Computed values

DFT-r2SCAN run on ThPb₂O₄ in I4/mmm finished: optical dielectric constant calculated with r2SCAN = 4.95
DFT-r2SCAN run on AlScCO in P3m1 finished: optical dielectric constant calculated with r2SCAN = 7.02
DFT-r2SCAN run on AlYGeO₅ in Pbam finished: optical dielectric constant calculated with r2SCAN = 3.65
DFT-r2SCAN run on NbCu₂NaS₄ in Ama2 finished: optical dielectric constant calculated with r2SCAN = 5.18
DFT-r2SCAN run on GaInTeO₆ in P312 finished: optical dielectric constant calculated with r2SCAN = 3.94
DFT-r2SCAN run on NaAsSeS in Cc finished: optical dielectric constant calculated with r2SCAN = 6.79
DFT-r2SCAN run on BaSbSe₂F in P2₁/m finished: optical dielectric constant calculated with r2SCAN = 8.67
DFT-r2SCAN run on BeSnF4 in C2 finished: optical dielectric constant calculated with r2SCAN = 2.50
DFT-r2SCAN run on Ag₃PS₄ in I4̄2m finished: optical dielectric constant calculated with r2SCAN = 6.60
DFT-r2SCAN run on HgRbCs₂H₄F in I4/mcm finished: optical dielectric constant calculated with r2SCAN = 3.09
DFT-r2SCAN run on AuLi₃Na₂O₄ in C2/m finished: optical dielectric constant calculated with r2SCAN = 3.37
DFT-r2SCAN run on PbTiO3 in Amm2 finished: optical dielectric constant calculated with r2SCAN = 6.40 [experimental value: PbTiO3 (P4mm): electronic permittivity 7 (300 K)]
DFT-r2SCAN run on RbNa2Nb3O9 in P3c1 finished: optical dielectric constant calculated with r2SCAN = 4.88
DFT-r2SCAN run on wurtzite CdTe in P63mc finished: optical dielectric constant calculated with r2SCAN = 7.27 [experimental value: CdTe (cubic, F-43m): electronic permittivity 7.2]
DFT-r2SCAN run on Li7BiO6 in R3m finished: optical dielectric constant calculated with r2SCAN = 3.25
DFT-r2SCAN run on AcAsO₄ in I4₁/a finished: optical dielectric constant calculated with r2SCAN = 3.51